Calculated properties

At the HSE06 level, Sn_La in hexagonal La₂O₃ (net spin moment: 0 μB for charge +1, 1 μB for charge 0, metastable defect configuration for charge +1) (remark: one charge is never the lowest (negative U); such energies were too low in their lab check) shows an E_em for electron capture at q = +1 (vertical, if radiative) of 0.93 eV and a vertical absorption energy for exciting an electron from the defect at charge 0 to the conduction band of 3.71 eV.
According to r2SCAN, Au_Zr in monoclinic O₂Zr (net spin moment: 1 μB for charge +2, 0 μB for charge +1, metastable defect configuration for charge +1) (remark: one charge would lose its carrier to a band; such energies were too low in their lab check) has an E_em for electron capture at q = +2 (vertical, if radiative) of 3.49 eV.
At the r2SCAN level, Ir_Ti in tetragonal O₃SrTi (μ_tot(q = +1) = 2 μB, μ_tot(q = 0) = 1 μB) (remark: depends on the cell's size; may include a distortion of the host itself; such energies were too low in their lab check) shows an E_em for electron capture at q = +1 (vertical, if radiative) of 0.45 eV, a vertical absorption energy for exciting an electron from the defect at charge 0 to the conduction band of 1.90 eV, a photon energy of vertical emission on hole capture at charge 0, if radiative of 0.40 eV and a vertical valence-band-to-defect transition energy, initial charge +1 of 1.85 eV.
At the HSE06 level, Ca_Sn in rutile O₂Sn (μ_tot(q = 0) = 2 μB, μ_tot(q = -1) = 1 μB) (remark: such energies were too low in their lab check) shows an E_em for electron capture at q = 0 (vertical, if radiative) of 0.73 eV and a vertical valence-band-to-defect transition energy, initial charge 0 of 2.13 eV.
According to r2SCAN, the v_O–C_Si pair in quartz (O₂Si) (P3₂21, #154) (net spin moment: 0 μB for charge 0, 1 μB for charge -1, metastable defect configuration for charge 0) (remark: it has rearranged away from the named sites; such energies were too low in their lab check) has an E_em for electron capture at q = 0 (vertical, if radiative) of 0.69 eV, a vertical absorption energy for exciting an electron from the defect at charge -1 to the conduction band of 3.85 eV, a photon energy of vertical emission on hole capture at charge -1, if radiative of 2.76 eV and a vertical valence-band-to-defect transition energy, initial charge 0 of 5.91 eV.
At the r2SCAN level, the Hᵢ–Mg_Si pair in 4H-CSi (k-type Si site, M = 2 μB (q = +1), M = 1 μB (q = 0), metastable structure at q = +1) (remark: one charge would lose its carrier to a band; such energies were too low in their lab check) shows an E_em for electron capture at q = +1 (vertical, if radiative) of 2.41 eV and a vertical valence-band-to-defect transition energy, initial charge +1 of 0.19 eV.
According to HSE06, Nᵢ in diamond (C) (μ_tot(q = 0) = 1 μB, μ_tot(q = -1) = 0 μB) (remark: such energies were too low in their lab check) has an E_em for electron capture at q = 0 (vertical, if radiative) of 1.22 eV, a vertical absorption energy for exciting an electron from the defect at charge -1 to the conduction band of 1.33 eV, a photon energy of vertical emission on hole capture at charge -1, if radiative of 3.96 eV and a vertical valence-band-to-defect transition energy, initial charge 0 of 4.08 eV.
At the HISS level, Mo_Al in AlN (net spin moment: 3 μB for charge 0, 4 μB for charge -1, metastable defect configuration for charge 0) (remark: such values missed their lab check) shows an E_em for electron capture at q = 0 (vertical, if radiative) of 1.09 eV, a vertical absorption energy for exciting an electron from the defect at charge -1 to the conduction band of 2.66 eV, a photon energy of vertical emission on hole capture at charge -1, if radiative of 3.96 eV and a vertical valence-band-to-defect transition energy, initial charge 0 of 5.53 eV.
At the DD-r2SCAN level, the v_Si–Sb_Si pair in zinc-blende Si₀.₅Ge₀.₅ (F4̄3m, #216) (ordered alloy, total magnetic moment 2 μB for q = -1 and 1 μB for q = -2) (remark: the same atoms are lower as another defect; the spin is unsure; it has rearranged away from the named sites; such values missed their lab check) shows an E_em for electron capture at q = -1 (vertical, if radiative) of 0.12 eV and a vertical valence-band-to-defect transition energy, initial charge -1 of 0.98 eV.
According to r2SCAN, Rh on Ga's site in β-Ga2O3 (C2/m) (on the Ga site with 6 O neighbours at a mean 2.00 Å, net spin 2 μB at charge +2 and 1 μB at charge +1) (remark: one charge would lose its carrier to a band; such energies were too low in their lab check) has an E_em for electron capture at q = +2 (vertical, if radiative) of 2.50 eV.
At the DD-r2SCAN level, C on O's site in HfZrO4 (Pc) (on the O site with 2 Hf + 2 Zr neighbours at a mean 2.19 Å, net spin 0 μB at charge +2 and 1 μB at charge +1, in a metastable form at charge +1) (remark: it has rearranged away from the named sites; one charge is never the lowest (negative U); such values missed their lab check) shows an E_em for electron capture at q = +2 (vertical, if radiative) of 0.52 eV and a vertical absorption energy for exciting an electron from the defect at charge +1 to the conduction band of 2.71 eV.
According to HISS, Co_Ti in rutile O₂Ti (P4₂/mnm, #136) (μ_tot(q = +1) = 2 μB, μ_tot(q = 0) = 1 μB) (remark: one charge is never the lowest (negative U); the same atoms are lower as another defect; a lower electronic state was found; depends on the cell's size; such values missed their lab check) has an E_em for electron capture at q = +1 (vertical, if radiative) of 1.45 eV.
At the DD-r2SCAN level, a substitutional vanadium impurity at the Ga site in GaP (μ_tot(q = 0) = 2 μB, μ_tot(q = -1) = 3 μB) (remark: such values missed their lab check) shows an E_em for electron capture at q = 0 (vertical, if radiative) of 0.53 eV, a vertical absorption energy for exciting an electron from the defect at charge -1 to the conduction band of 0.91 eV, a photon energy of vertical emission on hole capture at charge -1, if radiative of 1.45 eV and a vertical valence-band-to-defect transition energy, initial charge 0 of 1.83 eV.
At the HISS level, the v_N–Mn_Ga pair in GaN (net spin moment: 4 μB for charge +1, 5 μB for charge 0, metastable defect configuration for charge +1) (remark: such values missed their lab check) shows an E_em for electron capture at q = +1 (vertical, if radiative) of 2.28 eV, a vertical absorption energy for exciting an electron from the defect at charge 0 to the conduction band of 3.62 eV, a photon energy of vertical emission on hole capture at charge 0, if radiative of 0.43 eV and a vertical valence-band-to-defect transition energy, initial charge +1 of 1.77 eV.
At the HISS level, Pd_Ga in AsGa (μ_tot(q = 0) = 3 μB, μ_tot(q = -1) = 2 μB) (remark: the spin is unsure; such values missed their lab check) shows an E_em for electron capture at q = 0 (vertical, if radiative) of 0.92 eV, a vertical absorption energy for exciting an electron from the defect at charge -1 to the conduction band of 1.25 eV, a photon energy of vertical emission on hole capture at charge -1, if radiative of 0.47 eV and a vertical valence-band-to-defect transition energy, initial charge 0 of 0.80 eV.
At the HISS level, the Si_Hf–C_O pair in baddeleyite-type HfO₂ (4-fold Hf-coordinated O site, mean distance 2.20 Å, total magnetic moment 0 μB for q = 0 and 1 μB for q = -1) (remark: it has rearranged away from the named sites; one charge is never the lowest (negative U); a lower electronic state was found; the host also self-traps holes; such values missed their lab check) shows a photon energy of vertical emission on hole capture at charge -1, if radiative of 1.73 eV.